Formula	Space group	Case	Method	Remark	Result
CdZnS$_2$	Pna2$_1$, No. 33	missing zinc atom (v$_{\mathrm{Zn}}$)	r2SCAN with HSE06 band edges	-	emission bandwidth at 300 K for electron capture by a center of charge -1 0.36 eV
NiV$_2$S$_4$	C2/m, No. 12	(20$\bar{1}$) facet, top layer S, then VS	DFT (r2SCAN)	-	on-site magnetic moment μ of the outermost V atoms 1.40 μB; on-site magnetic moment μ of the outermost Ni atoms 1.25 μB
Sr$_2$Zr$_3$O$_8$	C2/m, No. 12	missing zirconium atom (v$_{\mathrm{Zr}}$), Wyckoff site 4h, x = 0, y = 0.26, z = 0.5, growth conditions giving the lowest defect formation energy	r2SCAN with HSE06 band edges	further charges may be stable	defect formation energy at mid-gap 3.19 eV
zinc blende ZnSe	F$\bar{4}$3m, No. 216	arsenic atom occupying a selenium lattice site (As$_{\mathrm{Se}}$), growth conditions most conducive to defect formation	r2SCAN with HSE06 band edges	further charges may be stable	defect formation energy at mid-gap 0.52 eV